The (110) surface of MgZrPdCu (space group F-43m) (11.3 Å film) was studied in r2SCAN meta-GGA, where its mean distance to the closest neighbouring atom equals 2.703 angstrom, its film thickness (nucleus to nucleus) equals 9.222 angstrom and its shortest interatomic contact equals 2.631 angstrom.
Within r²SCAN+rVV10, a neutral vacancy on the cesium sublattice (6-fold site) in Cs4Fe2O5 (space group No. 15) (cell size N_atoms = 44) (remark: not the ground state) is found to have a net spin magnetic moment per cell of 39 μ_B and a largest atomic spin magnetic moment of 3.674 μ_B.
A titanium-for-cadmium substitution in chalcopyrite CdGeP2 (space group No. 122) (substitution level 1/8) was studied in DFT-LDA, where its net spin magnetic moment per cell equals 2 μ_B and its largest atomic spin magnetic moment equals 1.460 μ_B.
A (010)-oriented surface of O4PtRu (space group No. 14) (t_film = 9.0 Å) was studied in TM, where its theoretical band gap equals 0.0 eV.
Within r²SCAN+rVV10, a lead-for-indium substitution (site 2 of 6) in ordered In0.75Ga0.25P (space group No. 160) (substitution level 1/18) (remark: doubtful) is found to have a net spin magnetic moment per cell of 0.253 μ_B and a largest atomic spin magnetic moment of 0.041 μ_B.
CsRbCu2F6 (space group I422) was studied in HSE06 hybrid DFT, where its G_Hill equals 18.98 GPa, its Young's modulus (Voigt–Reuss–Hill average) equals 47.15 GPa, its max. Γ phonon freq. (computed cell) equals 531.3 cm-1, its ΔH_mix relative to CsCuF3 (I4/mcm) and RbCuF3 (I4/mcm) equals 6.141 meV per atom, its polycrystalline Poisson's ratio ν (Hill average) equals 0.242 and its polycrystalline P-wave velocity equals 3.458 km s⁻¹.
Sn6Te5 (space group No. 12) was studied in DFT-LDA, where its electronic DOS in a window of about ±0.4 eV centered on the Fermi energy equals 0.406 states/eV per atom.
Within r2SCAN meta-GGA, a (010)-oriented surface of CsNO3Os (space group No. 62) (t_film = 10.9 Å) is found to have a VBM depth below vacuum of 7.1 eV.